First-principles data

WB2 in R-3m, no spin | r²SCAN | density: 12.26 g/cm³ | cohesive energy: 7.11 eV/atom | states at Fermi level: 0.309 per eV per atom; vs measured: WB2 (hexagonal): density = 12.75 g/cm³